DFT results

Calculations on In3B3As4Sb2 [P3m1, #156] with DFT-PBEsol yield a compression modulus of 65 GPa.
With DFT (r2SCAN), we obtain for Ba6Sr2MgCa3 [Imm2] a compression modulus of 11 GPa.
With MACE-MPA-0 (machine-learned potential), we obtain for YFe2SiP [I4mm, #107] a compression modulus of 136 GPa.
With DFT-PBEsol, we obtain for B2 PdCu [Pm-3m, #221] a compression modulus of 185 GPa.
With PET-MAD-S 1.6 (machine-learned potential), we obtain for ScHfMo4 [F-43m] a compression modulus of 147 GPa.
Calculations on Ti4Cu [I4/mmm, #139] with DFT-PBEsol yield a compression modulus of 123 GPa.
Calculations on Ba2Ag [Amm2, #38] with PET-OMat-S (machine-learned potential) yield a compression modulus of 13 GPa.
Calculations on SrLaZnNbO6 [P1, #1] with DFT-PBEsol yield a compression modulus of 151 GPa.
With DFT-PBEsol, we obtain for WPdCu [Cmcm, #63] a compression modulus of 243 GPa.
Calculations on BaSr5S2Se4 [C2/m, #12] with DFT-PBEsol yield a compression modulus of 47 GPa.
Calculations on ScLaNi4 [F-43m, #216] with DFT-PBEsol yield a compression modulus of 132 GPa.
Calculations on SrLaPt2P2 [P-3m1, #164] with PET-MAD-S 1.6 (machine-learned potential) yield a compression modulus of 79 GPa.
Calculations on Cd5HgTe6 [P31m, #157] with SevenNet-l3i5 (machine-learned potential) yield a compression modulus of 36 GPa.
Calculations on Nb2SbAu9 [P-3m1, #164] with DFT-PBEsol yield a compression modulus of 156 GPa.
Calculations on Na2PbGeTe4 [I-42m] with PET-MAD-S 1.6 (machine-learned potential) yield a compression modulus of 23 GPa.
With PET-OMat-S (machine-learned potential), we obtain for La5Ag [P4/mmm, #123] a compression modulus of 27 GPa.